Task: estimate the r²SCAN result for Li incorporated on the Ag sublattice (10-fold site) in silver telluride Ag₃Te₂ [P2] (1 out of 18).
Answer: substitution energy -1.4 eV

Task: estimate the r²SCAN result for Ru incorporated on the Ir sublattice (site 2 of 3) in magnesium lanthanum iridium silicide MgLa₂Ir₄Si₃ [C222] (1 out of 12).
Answer: substitution energy 0.4 eV

Q: What does GGA-PBEsol give for K incorporated on the Hf sublattice in zircon-type hafnium(IV) silicate (1 out of 8) (remark: doubtful)?
A: The substitution energy is 14.3 eV.

Q: What does SevenNet-0 (machine-learned potential) give for Cd incorporated on the Ca sublattice in calcium indium oxide Ca₃InO [Pm3̄m] (1 out of 21)?
A: The substitution energy is 1.2 eV.

Q: What does r²SCAN give for W substituting for Pd in Pd2B [Pnnm] (1 in 16)?
A: The substitution energy is 2.3 eV.

Q: What does r²SCAN give for Hf substituting for Au in Au [Fm-3m] (1 in 27) (remark: doubtful)?
A: The substitution energy is -1.5 eV.

Q: What does HSE give for N incorporated on the P sublattice (site 3 of 4) in AlB₃P₄ [R3m] (1 out of 16)?
A: The substitution energy is -2.3 eV.

Task: estimate the MS2 result for B incorporated on the N sublattice (next to 6 W) in tungsten molybdenum nitride W₂MoN₃ [P6̄m2] (1 out of 12) (remark: doubtful: it includes the strain energy of another functional's geometry).
Answer: substitution energy -1.4 eV

Task: estimate the HSE result for Te incorporated on the Sb sublattice in a sheet of SbSeO (1 out of 10).
Answer: substitution energy 1.7 eV

Q: What does r2SCAN+rVV10 give for Br incorporated on the Cl sublattice (site 1 of 2) in sodium lead manganese chloride Na₂PbMnCl₆ [R3] (1 out of 24) (remark: doubtful: it includes the strain energy of another functional's geometry)?
A: The substitution energy is 0.4 eV.

Task: estimate the SevenNet-l3i5 (machine-learned potential) result for Nb incorporated on the Sn sublattice in D019 SnTi₃ (1 out of 6).
Answer: substitution energy 1.6 eV

Q: What does GGA-PBEsol give for Zn substituting for Li in Li2MnBr4 [Cmmm] (1 in 8)?
A: The substitution energy is 3.2 eV.

Task: estimate the GAM result for Bi substituting for Cu in delafossite CuInO2 [R-3m] (1 in 7).
Answer: substitution energy 1.2 eV

Task: estimate the r2SCAN+rVV10 result for Li substituting for Ni in L12 MnNi3 [Pm-3m] (1 in 24).
Answer: substitution energy 0.8 eV

Q: What does HSE give for P incorporated on the As sublattice in gasparite-(La) (lanthanum orthoarsenate) (1 out of 4)?
A: The substitution energy is -4.1 eV.

Task: estimate the r²SCAN result for Pd incorporated on the Ag sublattice in intermetallic Ba₃Au₃Ag₂ [P2₁/m] (1 out of 8).
Answer: substitution energy -0.5 eV

Q: What does GGA-PBEsol give for Bi incorporated on the Mo sublattice in magnesium molybdenum oxide Mg₂Mo₃O₈ [P6₃mc] (1 out of 6) (remark: doubtful: the reference from which the result counts may be unsound)?
A: The substitution energy is 5.0 eV.

Q: What does r²SCAN give for Sr substituting for Mg in NiAs-type MgTe [P63/mmc] (1 in 24)?
A: The substitution energy is -1.3 eV.

Q: What does MACE-MPA-0 (machine-learned potential) give for Zn incorporated on the Cu sublattice in CuSbTe [Pnma] (1 out of 8)?
A: The substitution energy is -0.3 eV.

Q: What does GGA-PBEsol give for Zn substituting for Mn (next to 2 Ir and 10 Mn) in Mn5Ir [P-62m] (1 in 30)?
A: The substitution energy is 0.8 eV.

Task: estimate the r²SCAN result for Cd substituting for Al in In4AlAs4Sb [I-4m2] (1 in 5).
Answer: substitution energy 1.0 eV

Task: estimate the MACE-MPA-0 (machine-learned potential) result for Cd incorporated on the Ga sublattice (5-fold site) in intermetallic BaPtGa₃ [C2/c] (1 out of 18).
Answer: substitution energy 0.5 eV

Q: What does HSE give for Si substituting for P (site 4 of 6) in In6AlP6As [P1] (1 in 12)?
A: The substitution energy is 2.4 eV.

Task: estimate the HSE result for N incorporated on the B sublattice in CaB₁₂Sn [Fm3̄m] (1 out of 48).
Answer: substitution energy 2.3 eV

Task: estimate the r²SCAN result for Fe incorporated on the Co sublattice in titanium cobalt silicide TiCoSi [P6̄2m] (1 out of 9).
Answer: substitution energy 0.5 eV

Task: estimate the r2SCAN+SOC result for Br incorporated on the Se sublattice in hafnium selenide Hf₅Se₄ [I4/m] (1 out of 12) (remark: doubtful: it includes the strain energy of another functional's geometry).
Answer: substitution energy 1.4 eV

Q: What does DFT-LDA give for Cl incorporated on the Se sublattice (3-fold site) in orthorhombic diantimony triselenide (1 out of 24) (remark: doubtful: it includes the strain energy of another functional's geometry)?
A: The substitution energy is -0.6 eV.

Task: estimate the HSE result for Si substituting for In in CaZnIn [Pnma] (1 in 8) (remark: doubtful: it includes the strain energy of another functional's geometry).
Answer: substitution energy 0.3 eV

Task: estimate the GGA-PBEsol result for Cu substituting for Pd (site 2 of 4) in PtPd9Au2 [P4/mmm] (1 in 18).
Answer: substitution energy -0.2 eV

Task: estimate the GGA-PBEsol result for Sc incorporated on the Hf sublattice (site 2 of 3) in hafnium tantalum niobium carbide Hf₃Ta₂NbC₆ [P3m1] (1 out of 9).
Answer: substitution energy 0.6 eV

Q: What does r2SCAN+SOC give for Si substituting for Sn in Ca3Pd4Sn2 [C2/m] (1 in 8) (remark: doubtful: it includes the strain energy of another functional's geometry)?
A: The substitution energy is 0.1 eV.

Q: What does r2SCAN+rVV10 give for Mg incorporated on the In sublattice (site 2 of 2) in sodium scandium indium chloride NaScIn₂Cl₆ [R3] (1 out of 8) (remark: doubtful)?
A: The substitution energy is -0.3 eV.